r2SCAN meta-GGA run on Pd8Au2Te (space group #71), 197Au Mössbauer spectrum finished: quadrupole splitting (Au) = 0.18 mm/s, field gradient Vzz (Au) = 1.60 ×10²¹ V/m², field gradient's asymmetry (Au) = 0.68
r²SCAN+rVV10 run on LaAuSb (space group #194), 197Au Mössbauer spectrum finished: quadrupole splitting (Au) = -0.70 mm/s, field gradient Vzz (Au) = -6.56 ×10²¹ V/m², field gradient's asymmetry (Au) = 0.00
r²SCAN+rVV10 run on Cs2AuHCl6 (space group #139), 197Au Mössbauer spectrum finished: quadrupole splitting (Au) = -0.16 mm/s, field gradient Vzz (Au) = -1.48 ×10²¹ V/m², field gradient's asymmetry (Au) = 0.00
r²SCAN+rVV10 run on FeAuSb6 (space group #12), 197Au Mössbauer spectrum finished: quadrupole splitting (Au) = 0.30 mm/s, field gradient Vzz (Au) = 2.77 ×10²¹ V/m², field gradient's asymmetry (Au) = 0.16
r2SCAN meta-GGA run on La6IrPd5 (space group #71), 193Ir Mössbauer spectrum finished: quadrupole splitting (Ir) = -0.25 mm/s, field gradient Vzz (Ir) = -1.64 ×10²¹ V/m², field gradient's asymmetry (Ir) = 0.01
r2SCAN meta-GGA run on Ca2IrPt3Al4 (space group P-4m2), 193Ir Mössbauer spectrum finished: quadrupole splitting (Ir) = 2.79 mm/s, field gradient Vzz (Ir) = 18.1 ×10²¹ V/m², field gradient's asymmetry (Ir) = 0.00
r²SCAN+rVV10 run on Ag2IrF8 (space group #12), 193Ir Mössbauer spectrum finished: quadrupole splitting (Ir) = 3.91 mm/s, field gradient Vzz (Ir) = 25.0 ×10²¹ V/m², field gradient's asymmetry (Ir) = 0.29
r2SCAN meta-GGA run on Sc6IrSe2 (space group #189), 193Ir Mössbauer spectrum finished: quadrupole splitting (Ir) = 4.68 mm/s, field gradient Vzz (Ir) = 30.4 ×10²¹ V/m², field gradient's asymmetry (Ir) = 0.00
r²SCAN+rVV10 run on NiIrTe4 (space group #10), 193Ir Mössbauer spectrum finished: quadrupole splitting (Ir) = 1.48 mm/s, field gradient Vzz (Ir) = 9.08 ×10²¹ V/m², field gradient's asymmetry (Ir) = 0.60
r2SCAN meta-GGA run on SrHfTaIr2 (space group #119), 193Ir Mössbauer spectrum finished: quadrupole splitting (Ir) = -3.75 mm/s, field gradient Vzz (Ir) = -23.9 ×10²¹ V/m², field gradient's asymmetry (Ir) = 0.34
r2SCAN meta-GGA run on Ca2MgAuN (space group P4/mmm), 197Au Mössbauer spectrum finished: quadrupole splitting (Au) = 0.93 mm/s, field gradient Vzz (Au) = 8.75 ×10²¹ V/m², field gradient's asymmetry (Au) = 0.00
r2SCAN meta-GGA run on Au6In2Ga (space group #164), 197Au Mössbauer spectrum finished: quadrupole splitting (Au) = 3.05 mm/s, field gradient Vzz (Au) = 27.2 ×10²¹ V/m², field gradient's asymmetry (Au) = 0.59
r2SCAN meta-GGA run on Pd6AuBi2 (space group #12), 197Au Mössbauer spectrum finished: quadrupole splitting (Au) = -1.06 mm/s, field gradient Vzz (Au) = -9.21 ×10²¹ V/m², field gradient's asymmetry (Au) = 0.72
r2SCAN meta-GGA run on Sc2HfNiIr2Al3 (space group #38), 193Ir Mössbauer spectrum finished: quadrupole splitting (Ir) = 4.92 mm/s, field gradient Vzz (Ir) = 31.8 ×10²¹ V/m², field gradient's asymmetry (Ir) = 0.14
r²SCAN+rVV10 run on PdAuBi4 (space group #140), 197Au Mössbauer spectrum finished: quadrupole splitting (Au) = -0.29 mm/s, field gradient Vzz (Au) = -2.76 ×10²¹ V/m², field gradient's asymmetry (Au) = 0.00
r2SCAN meta-GGA run on Mn2Pd9Au (space group #123), 197Au Mössbauer spectrum finished: quadrupole splitting (Au) = 0.18 mm/s, field gradient Vzz (Au) = 1.73 ×10²¹ V/m², field gradient's asymmetry (Au) = 0.00
r2SCAN meta-GGA run on Pd2AuSn2 (space group P-3m1), 197Au Mössbauer spectrum finished: quadrupole splitting (Au) = 2.18 mm/s, field gradient Vzz (Au) = 20.5 ×10²¹ V/m², field gradient's asymmetry (Au) = 0.00
r2SCAN meta-GGA run on BaIr2Ga2 (space group #139), 193Ir Mössbauer spectrum finished: quadrupole splitting (Ir) = 3.82 mm/s, field gradient Vzz (Ir) = 24.8 ×10²¹ V/m², field gradient's asymmetry (Ir) = 0.00
r2SCAN meta-GGA run on ScPd5Au2 (space group Pbam), 197Au Mössbauer spectrum finished: quadrupole splitting (Au) = -0.81 mm/s, field gradient Vzz (Au) = -7.55 ×10²¹ V/m², field gradient's asymmetry (Au) = 0.30
r2SCAN meta-GGA run on Rh2Ir (space group #164), 193Ir Mössbauer spectrum finished: quadrupole splitting (Ir) = 0.65 mm/s, field gradient Vzz (Ir) = 4.23 ×10²¹ V/m², field gradient's asymmetry (Ir) = 0.00
r²SCAN+rVV10 run on SnIrSe3 (space group #11), 193Ir Mössbauer spectrum finished: quadrupole splitting (Ir) = 1.34 mm/s, field gradient Vzz (Ir) = 8.44 ×10²¹ V/m², field gradient's asymmetry (Ir) = 0.45
r2SCAN meta-GGA run on Ir2AuIn4 (space group R-3m), 193Ir Mössbauer spectrum finished: quadrupole splitting (Ir) = -3.32 mm/s, field gradient Vzz (Ir) = -21.6 ×10²¹ V/m², field gradient's asymmetry (Ir) = 0.00
r²SCAN+rVV10 run on Sr2AuGaP (space group #11), 197Au Mössbauer spectrum finished: quadrupole splitting (Au) = 5.35 mm/s, field gradient Vzz (Au) = 48.0 ×10²¹ V/m², field gradient's asymmetry (Au) = 0.56
r2SCAN meta-GGA run on La3Au2Ga3 (space group #63), 197Au Mössbauer spectrum finished: quadrupole splitting (Au) = 3.83 mm/s, field gradient Vzz (Au) = 36.0 ×10²¹ V/m², field gradient's asymmetry (Au) = 0.15